Calculated properties

formula; system; method; remark; shift in the O K-edge absorption threshold with respect to the same atom without the defect [eV]; ΔE_centroid (O K-edge XAS, relative to the same atom without the defect) [eV]
a-InGaZnO4; "O atom (of a hydroxyl; neighbours Ga at 1.87 Å (which has 4 O), Zn at 2.09 Å (4 O), Zn at 2.09 Å (4 O); H at 1.000 Å; 1.0 Å from the defect) at interstitial H (charge +1; as a hydroxyl; nearest metals Ga at 2.5 Å, Zn at 2.5 Å, Zn at 2.5 Å, Zn at 2.6 Å and Ga at 3.0 Å)"; r2SCAN with a full core hole; "such values missed their lab check; a learned potential made the glass"; 2.31; 1.08